Computed values

r2SCAN meta-GGA run on Zr2Ir3Si (#166) finished: N(E_F) = 0.48 per eV per atom
r2SCAN+rVV10 run on BaAu3Bi (#12) finished: 6p orbital population per Bi atom (occupied states) = 3.7, barycentre of the filled part of the Bi 6p band referenced to the Fermi energy = -2.99 eV